DFT results

With HSE06 on r2SCAN geometries, we obtain for an In atom (bonded to 4 O; 3.37 Å from the defect) at an O vacancy (charge +2; the missing O was bonded to 2 In and 1 Ga; nearest metals Ga at 2.1 Å, In at 2.5 Å, In at 2.5 Å, Ga at 2.6 Å and Ga at 3.3 Å) in amorphous InGaZnO4 (remark: such values missed their lab check, which had only other elements; a learned potential made the glass; the sign means little, as η is near 1) a quadrupole coupling C_Q of ¹¹⁵In of 189 MHz. With rev-vdW-DF2//r2SCAN+rVV10, we obtain for an inhibitor layer of 2,2,6,6-tetramethyl-3,5-heptanedione (enol) (bound by Hthd + OH* → C11H19O2* + H2O) on amorphous HfO2 with 6.7 OH per nm² (1.19 nm² cell) (remark: r2SCAN+rVV10 missed its lab check on layers' densities and losses; one patch of a glass that a learned potential made) a saturation coverage (until sites run out or further molecules gain over 1.1 eV less than the first) of 1.7 molecules per nm².